Computed values

* gas-phase reaction Ru(C2H5)Cp(CO)2 + SiH(NH2)3 → RuH(C2H5)(CO)2 + Si(NH2)3(cyclo[CHCHCHCHCH]), second reactant: a molecular model of a hydride on nitride; surface modeled: silicon nitride: transition-state theory with Eckart tunneling on PW6B95-D3(BJ)//ωB97X-D3(BJ) (remark: not checked against measurements; another of the model's groups binds in the highest saddle, which may lie too low) log10 of the high-pressure-limit rate constant (cm³ molecule⁻¹ s⁻¹) at 100 °C -38.6, log10 of the high-pressure-limit rate constant (cm³ molecule⁻¹ s⁻¹) at 200 °C -34.0, log10 of the high-pressure-limit rate constant (cm³ molecule⁻¹ s⁻¹) at 300 °C -31.0, log10 of the high-pressure-limit rate constant (cm³ molecule⁻¹ s⁻¹) at 400 °C -28.9
* CH2CCHCC adsorbed on Al/Ni-terminated NiAl(110): rev-vdW-DF2 (remark: this method missed its lab check) formation energy relative to CH4(g) and H2(g) 6.88 eV
* a-InGaO (In:Ga = 1:1), Ga atom (bonded to 4 O; 3.52 Å from the defect) at an O vacancy holding one H (charge -1; as H on metal; the missing O was bonded to 3 In; nearest metals In at 1.6 Å, In at 2.1 Å, Ga at 3.1 Å, In at 3.5 Å and In at 3.6 Å): r²SCAN (remark: not checked against measurements; a learned potential made the glass; it may ionize in a larger cell; metals trap two of the electrons, and in HSE06 such forms are almost never as stable as charge +1; without the cell's charged background, about 0.2 eV higher per unit of positive charge; with the core hole its sign may differ) initial-state Ga 1s core-level binding energy shift relative to the Ga average in the defect-free film -0.11 eV, initial-state gallium 1s core-electron binding energy minus that of the same atom without the defect 0.05 eV
* rhombohedral BaTiO3, aluminum on the titanium site: r²SCAN number of unpaired electrons per defect of charge +1 0.0, number of unpaired electrons per defect of charge 0 1, number of unpaired electrons per defect of charge -1 0.0